Simulation summary

r²SCAN+rVV10 predicts that Eu4Te3 in R-3m has a formation energy from the elements of -1.63 eV atom⁻¹.
r²SCAN+rVV10 predicts that Al<sub>4</sub>O in No. 156 has a formation energy from the elements of -0.99 eV atom⁻¹.
DFT-r2SCAN predicts that Cs<sub>5</sub>F<sub>4</sub> in No. 164 has a formation energy from the elements of -2.47 eV atom⁻¹.
r²SCAN+rVV10 predicts that Li<sub>2</sub>InGaTe<sub>4</sub> in No. 82 has a formation energy from the elements of -0.73 eV atom⁻¹.
DFT-r2SCAN gives W<sub>3</sub>CoB<sub>3</sub> in No. 63 a formation energy from the elements of -0.42 eV atom⁻¹.
DFT-r2SCAN gives EuIn<sub>2</sub>Ga<sub>8</sub>HfF<sub>36</sub> in No. 5 a formation energy from the elements of -3.05 eV atom⁻¹.
r²SCAN+rVV10 gives Zn<sub>15</sub>RhTe<sub>16</sub> in No. 121 a formation energy from the elements of -0.46 eV atom⁻¹.
r²SCAN+rVV10 gives Cs<sub>2</sub>HfO<sub>3</sub> in No. 62 a formation energy from the elements of -2.68 eV atom⁻¹.